{"compound": "GaAl5P3As3", "space_group": "Pm", "system": "neutral Ga-on-As antisite (site 3 of 3), 24-atom cell", "method": "HSE", "calculated largest Eg near the Fermi energy [eV]": 0.505, "calculated electronic gap between occupied and empty levels [eV]": 0.000}
{"compound": "12H polytype of CdI2", "space_group": "P-3m1, #164", "system": "two-dimensional (2D) nanosheet, 3 layers", "method": "HSEsol", "conduction band minimum below the vacuum level [eV]": 3.8}
{"compound": "Y3Ag8", "space_group": "C2/m, #12", "system": "(001)-oriented surface, 10.9 Å film", "method": "HISS", "calculated energy band gap [eV]": 0.0}
{"compound": "Zr4C2NO", "space_group": "R-3m, #166", "system": "neutral missing N atom, 32-atom cell, from the pure elements", "method": "MACE-MPA-0 (machine-learned potential)", "formation energy E_f [eV]": 3.3}
{"compound": "Ca2Pd2Bi", "space_group": "C2/c", "system": "(100) surface, 4.9 Å film", "method": "GGA-PBEsol", "calculated energy band gap [eV]": 0.0}
{"compound": "FeCN2", "space_group": "P6_3/mmc, #194", "system": "(11-20)-oriented surface, 7.6 Å film", "method": "GGA-PBEsol", "remark": "not the ground state", "mean NN distance [angstrom]": 1.427, "slab thickness between the outermost nuclei [angstrom]": 6.199, "min. internuclear distance [angstrom]": 1.228}
{"compound": "Ta3WC4", "space_group": "C2/m, #12", "method": "r²SCAN", "calculated energy band gap [eV]": 0.0}
{"compound": "CsBi2F7", "space_group": "Cmmm, #65", "system": "(100)-oriented surface, 7.3 Å film", "method": "HISS", "calculated lowest direct bandgap [eV]": 5.628}